Calculated properties

Compound  System  Method  Remark  Result
clean W(110)  C atom (bonded to H, 2 C and Mo, and to W of the surface; C-C 1.43 Å, C-Mo 2.26 Å, C-surface W 2.45 Å) of intact adsorbed Mo(C6H6)2, coverage = 0.88/nm2  RPBE ΔSCF on r2SCAN+rVV10 geometries  not checked against measurements; partly dissociated, with a bond stretched by over 18%  core-level C 1s binding-energy shift (relative to C bonded to H, 2 C and Mo in gaseous Mo(C6H6)2, after adding the adsorbate-free surface's work function) -0.34 eV
clean Co(0001)  C atom (bonded to H and 2 C, and to Co of the surface; one of 3 alike) of intact adsorbed benzotriazole, coverage = 1.19/nm2  RPBE ΔSCF on r2SCAN+rVV10 geometries  not checked against measurements  core-level C 1s binding-energy shift (relative to C bonded to H and 2 C in gaseous benzotriazole, a mean over 3 such atoms, after adding the adsorbate-free surface's work function) -1.08 eV
α-cristobalite SiO2(101) with 4.9 single silanols per nm²  C atom (in C6H19BHfN3O2; bonded to 3 H and N; one of 6 alike) of the adsorbed product of the step B-O-H* + Hf(NMe2)4 → B-O-Hf(NMe2)3* + HNMe2 (earlier: BCl3 binds at O-H and loses Cl as HCl, then H2O replaces the grafted group's Cl with OH, releasing HCl (twice)), coverage 0.61 per nm²  PBEsol ΔSCF on r2SCAN+rVV10 geometries  not checked against measurements; the product may have lower forms  C 1s binding-energy shift relative to gas-phase Hf(NMe2)4 (C bonded to 3 H and N), averaged over 8 atoms of this kind -0.15 eV
Si₀.₅Ge₀.₅(100) surface with OH bound to the Si atom and H to the Ge atom of each dimer, on alternating sides of the row  C atom (in C2H5Zn; bonded to 3 H and C) of the adsorbed product of the step O-H* + ZnEt2 → O-ZnEt* + C2H6, coverage = 0.82/nm2  PBEsol ΔSCF on r2SCAN+rVV10 geometries  not checked against measurements; one random arrangement of the alloy; the product may have lower forms  carbon 1s binding-energy shift relative to gas-phase Zn(C2H5)2 C bonded to 3 H and C -0.68 eV
SiO₂ layer on the 4H-SiC(11̄00) surface  C atom (bonded to 1 C at 1.46 Å and 3 Si at 1.89 to 1.91 Å; bonded to the added C; 0.3 Å into the 4H-SiC from the interface) at interstitial C (charge -1; spin moment 1 μB; 1.1 Å into the amorphous SiO2 from the interface) in a stack  r2SCAN ΔSCF on HSE06 geometries  atoms' shifts narrowly missed their lab check; one small model of the interface; the mean of any spin-split line; includes a wider rearrangement of the stack; atoms move off their sites  C 1s CLS vs. the mean BE inside defect-free 4H-SiC 0.43 eV
AlN(101̄0) with coadsorbed OH and H, one on each first-layer Al and N atom, respectively  C atom (in C8H25HfN4; bonded to 3 H and N; one of 8 alike) of reacted Hf(NMe2)4 (split into C6H18HfN3 (on O) and C2H7N (with H from the slab, with no bond to the surface)), coverage = 1.08/nm2  r2SCAN ΔSCF on r2SCAN+rVV10 geometries  not checked against measurements; the surface is metastable, as it has a lower form; other products may be lower  C 1s binding-energy shift relative to gas-phase Hf(NMe2)4 (C bonded to 3 H and N), averaged over 8 atoms of this kind -1.02 eV; initial-state contribution to the C 1s core-level binding-energy shift relative to C bonded to 3 H and N in gaseous Hf(NMe2)4, averaged over 8 such atoms -0.18 eV; final-state effect on the carbon 1s binding-energy shift relative to carbon bonded to 3 H and N in gas-phase Hf(NMe2)4, averaged over 8 such sites -0.84 eV
bare anatase TiO2(101)  C atom (bonded to 2 H, C and Ga; one of 3 alike) of intact adsorbed GaEt3, coverage 0.86 per nm²  r2SCAN ΔSCF on r2SCAN+rVV10 geometries  not checked against measurements  C 1s XPS binding-energy shift relative to C bonded to 2 H, C and Ga in gas-phase TEG -1.03 eV; C 1s core-level binding energy shift, initial-state term, relative to C bonded to 2 H, C and Ga in triethylgallium vapor 0.11 eV; final-state (screening) part of the C 1s shift (relative to C bonded to 2 H, C and Ga in gaseous GaEt3) -1.14 eV
bare Pt(111)  C atom (in C2H5; bonded to 2 H and C, and to Pt of the surface) of the adsorbed product of the step ZnEt2 → ZnEt* + Et*, coverage 0.94 per nm²  PBEsol ΔSCF on r2SCAN+rVV10 geometries  not checked against measurements; the program warned about the relaxation's electronic state; the product may have lower forms  C 1s core-level shift vs. C bonded to 3 H and C in gaseous DEZ (adsorbate-free surface work function added) -1.34 eV
dimerized Si(100) (2×1) with a monolayer of F, one on each dimer atom  C atom (bonded to 3 H and N; C-N 1.45 Å; one of 4 alike) of intact adsorbed ZrCp(NMe2)3, coverage = 0.85/nm2  r2SCAN ΔSCF on r2SCAN+rVV10 geometries  not checked against measurements; at best metastable, as a reacted form is lower  C 1s binding energy shift with respect to C bound to 3 H and one N in gas-phase CpZr(NMe2)3 0.65 eV; initial-state part of the C 1s shift (relative to C bonded to 3 H and N in gaseous ZrCp(NMe2)3) 1.60 eV; final-state (screening) component of the C 1s core-level shift relative to C bonded to 3 H and one N neighbour in gaseous cyclopentadienyltris(dimethylamino)zirconium -0.95 eV
GaN(101̄0) with coadsorbed NH₂ and H, one on each first-layer Ga and N atom, respectively  C atom (in C5H7O2, which has no bond to the surface; bonded to H and 2 C) of reacted acetylacetone (enol) (split into C5H7O2 (with no bond to the surface) and H (on N)), coverage = 1.01/nm2  PBEsol ΔSCF on r2SCAN+rVV10 geometries  not checked against measurements; other products may be lower  chemical shift ΔE_b of the C 1s photoelectron line, taking C attached to H and 2 other C in gaseous acetylacetone as zero -2.11 eV
clean Mo(110)  C atom (in C8H20N2Si; bonded to 2 H, N and C; C-N 1.49 Å, C-C 1.52 Å) of reacted SiH2(NEt2)2 (split into C8H21N2Si (on Mo) and H (on Mo)), coverage = 0.65/nm2  r2SCAN ΔSCF on r2SCAN+rVV10 geometries  not checked against measurements; other products may be lower  core-level C 1s binding-energy shift (relative to C bonded to 2 H, N and C in gaseous SiH2(NEt2)2, after adding the adsorbate-free surface's work function) -0.62 eV; initial-state part of the C 1s shift (relative to C bonded to 2 H, N and C in gaseous SiH2(NEt2)2, after adding the adsorbate-free surface's work function) 1.50 eV; final-state (screening) part of the C 1s shift (relative to C bonded to 2 H, N and C in gaseous SiH2(NEt2)2, after adding the adsorbate-free surface's work function) -2.12 eV
am-InGaZnO₄ with a surface OH concentration of 6.9 per nm²  C atom (bonded to 3 H and N; one of 10 alike) of intact adsorbed Ta(NMe2)5, coverage = 0.86/nm2  PBEsol ΔSCF on r2SCAN+rVV10 geometries  not checked against measurements; one small patch, and a learned potential made the glass; the surface is metastable, as it has a lower form; at best metastable, as a reacted form is lower  carbon 1s core-level binding-energy shift relative to C bonded to 3 H and N in gaseous Ta[N(CH3)2]5 -0.88 eV